At the MACE-MPA-0 (machine-learned potential) level, Sc2ZrPd3 (P4/mmm) shows a bulk modulus of 109 GPa.